Calculations on the gas-phase ion-pair formation e⁻ + Mo(acac) → Mo⁺ + acac⁻ + e⁻ (acac: acetylacetonato) with r2SCAN-D4//ωB97X-D3(BJ) (remark: not checked against measurements; a ground state's spin is unsure) yield a thermochemical threshold energy at 0 K of 7.83 eV. With ωB97M-V//ωB97X-D3(BJ), we obtain for dissociative electron attachment to gas-phase SiF₃(NiPr₂) forming NiPr₂⁻ and SiF₃ (remark: not checked against measurements) a thermochemical threshold energy at 0 K of 3.85 eV. With CCSD(T)//ωB97X-D3(BJ), we obtain for electron-impact production of F⁺ from gaseous PtF with neutral Pt and 2 free electrons in the final state (remark: not checked against measurements; a ground state's spin is unsure) a thermochemical threshold energy at 0 K of 20.78 eV. With CCSD(T)//ωB97X-D3(BJ), we obtain for the GeO⁻ + O dissociation channel of electron attachment to an isolated GeO₂ molecule (remark: not checked against measurements) a thermochemical threshold energy at 0 K of 2.78 eV. Calculations on the gas-phase dissociative ionization e⁻ + AsCl2(OEt) → AsCl2 + OEt⁺ (rearranged) + 2 e⁻ with CCSD(T)//ωB97X-D3(BJ) (remark: not checked against measurements) yield a thermochemical threshold energy at 0 K of 9.60 eV. With CCSD(T)//ωB97X-D3(BJ), we obtain for the gas-phase ion-pair formation e⁻ + Ru(C4H6)(CO) → Ru(CO)⁻ + 1,3-C4H6⁺ + e⁻ (ligand: butadiene) (remark: not checked against measurements; some of this molecule's thresholds have a large triples correction; spin-contaminated) a thermochemical threshold energy at 0 K of 10.47 eV. With ωB97M-V//ωB97X-D3(BJ), we obtain for the gas-phase dissociative ionization e⁻ + ZrCp(NH2)3 → ZrCp(NH2)2 + NH2⁺ + 2 e⁻ (remark: not checked against measurements) a thermochemical threshold energy at 0 K of 15.13 eV. With ωB97M-V//ωB97X-D3(BJ), we obtain for the gas-phase dissociative ionization e⁻ + Ti(C5Me5)(OMe)3 → Ti(OMe)3 + C5Me5⁺ + 2 e⁻ (remark: not checked against measurements) a thermochemical threshold energy at 0 K of 9.69 eV. With B2GP-PLYP-D3(BJ)//ωB97X-D3(BJ), we obtain for the gas-phase dissociative ionization e⁻ + MgH(OH) → Mg(OH)⁺ + H + 2 e⁻ (remark: not checked against measurements) a thermochemical threshold energy at 0 K of 10.32 eV. Calculations on the gas-phase dissociative ionization e⁻ + BH(OH) → BH⁺ + OH + 2 e⁻ with CCSD(T)//ωB97X-D3(BJ) (remark: not checked against measurements) yield a thermochemical threshold energy at 0 K of 15.23 eV. With CCSD(T)//ωB97X-D3(BJ), we obtain for the gas-phase EI fragmentation MoS₃ + e⁻ → [MoS₂]⁺ + S + 2e⁻ (remark: not checked against measurements; some of this molecule's thresholds have a large triples correction; spin-contaminated) a thermochemical threshold energy at 0 K of 12.31 eV. With ωB97M-V//ωB97X-D3(BJ), we obtain for dissociative electron attachment to gas-phase Sb(NH₂)₃ forming NH₂⁻ and Sb(NH₂)₂ (remark: not checked against measurements) a thermochemical threshold energy at 0 K of 2.24 eV. With B2GP-PLYP-D3(BJ)//ωB97X-D3(BJ), we obtain for the gas-phase dissociative electron attachment e⁻ + SiH3Ph → SiH2Ph + H⁻ (remark: not checked against measurements) a thermochemical threshold energy at 0 K of 3.27 eV. Calculations on the gas-phase dissociative electron attachment e⁻ + SiCl3(OSiMe3) → SiCl3⁻ + OSiMe3 with PBE0-D3(BJ)//ωB97X-D3(BJ) (remark: not checked against measurements) yield a thermochemical threshold energy at 0 K of 2.83 eV. Calculations on the gas-phase reaction e + SnHBr → SnH + Br⁺ + 2e with CCSD(T)//ωB97X-D3(BJ) (remark: not checked against measurements) yield a thermochemical threshold energy at 0 K of 14.94 eV. Calculations on the loss of H⁻ from SnH(NH₂)₃ on gas-phase electron attachment to leave neutral Sn(NH₂)₃ with CCSD(T)//ωB97X-D3(BJ) (remark: not checked against measurements) yield a thermochemical threshold energy at 0 K of 2.31 eV. Calculations on the loss of F⁻ from SiOFBr on gas-phase electron attachment to leave neutral SiOBr with B2GP-PLYP-D3(BJ)//ωB97X-D3(BJ) (remark: not checked against measurements) yield a thermochemical threshold energy at 0 K of 2.64 eV. With PBE0-D3(BJ)//ωB97X-D3(BJ), we obtain for the gas-phase reaction e + BF₂Cl → BFCl + F⁺ + 2e (remark: not checked against measurements) a thermochemical threshold energy at 0 K of 24.47 eV. With r2SCAN-D4//ωB97X-D3(BJ), we obtain for the gas-phase EI fragmentation GeCl₃(NC₄H₈) + e⁻ → [GeCl₂(NC₄H₈)]⁺ + Cl + 2e⁻ (ligand: pyrrolidino) (remark: not checked against measurements) a thermochemical threshold energy at 0 K of 10.95 eV. Calculations on the gas-phase dissociative electron attachment e⁻ + ZnCl(dmp) → Zn(dmp)⁻ (rearranged) + Cl (dmp: 3-dimethylaminopropyl) with ωB97M-V//ωB97X-D3(BJ) (remark: not checked against measurements) yield a thermochemical threshold energy at 0 K of 4.41 eV. With r2SCAN-D4//ωB97X-D3(BJ), we obtain for the gas-phase dissociative electron attachment e⁻ + Zr(MeCp)(OMe) → Zr(OMe)⁻ + MeCp (remark: not checked against measurements) a thermochemical threshold energy at 0 K of 3.96 eV. With CCSD(T)//ωB97X-D3(BJ), we obtain for the gas-phase dissociative electron attachment e⁻ + AlMe2(nPr) → AlMe(nPr)⁻ + CH3 (remark: not checked against measurements) a thermochemical threshold energy at 0 K of 2.48 eV. Calculations on the gas-phase EI fragmentation SiOCl + e⁻ → [SiO]⁺ + Cl + 2e⁻ with CCSD(T)//ωB97X-D3(BJ) (remark: not checked against measurements) yield a thermochemical threshold energy at 0 K of 13.32 eV. With PBE0-D3(BJ)//ωB97X-D3(BJ), we obtain for the fragmentation of an isolated AlH₃(NH₃) molecule into AlH₃⁻ and NH₃ upon electron attachment (remark: not checked against measurements) a thermochemical threshold energy at 0 K of 0.67 eV.